Calculated properties

[HISS+SOC] ScVSb [I4/mmm]: atomic volume = 19.7 A^3/atom
[DFT (PBEsol)] ilmenite-type ZnSnO3 [R-3], +1% uniaxial strain along [0001]: atomic volume = 11.5 A^3/atom
[HSE06 hybrid DFT] Cd3BeS2Te2 [Pm], +0.75% biaxial strain in the (001) plane: length of lattice vector a = 7.349 Å, length of lattice vector b = 4.260 Å, unit cell dimension c = 7.412 Å, ρ = 5.086 g cm⁻³, average nearest-neighbor distance = 2.421 Å, shortest center-to-vertex distance in the Te coordination polyhedron = 2.448 Å
[DFT-LDA] Au6BBi2 [Fm-3m] (remark: doubtful): density of states within about 0.2 eV of the Fermi energy = 0.388 states/eV per atom
[DFT (PBEsol)] Au8In2Sb [C2/m]: avg. 1NN shell distance (Au site) = 2.916 Å
[DFT (PBEsol)] Rh3Ni3Ru2Al8 [P4/mmm], -0.5% biaxial strain in the (001) plane: atomic volume = 12.6 A^3/atom
[DFT (PBEsol)] Ba2Sr2Se3Te [I4/mmm], 2 GPa: computed minimum direct energy gap = 1.517 eV
[DFT-LDA] Cu3Li [Pm-3m]: density of states within about 0.2 eV of the Fermi energy = 0.301 states/eV per atom, Hill-averaged shear modulus GH = 46.48 GPa, aggregate Young's modulus Y (VRH) = 125.3 GPa, elastic stiffness c11 = 158.6 GPa, elastic stiffness c12 = 126.7 GPa, elastic stiffness c44 = 91.58 GPa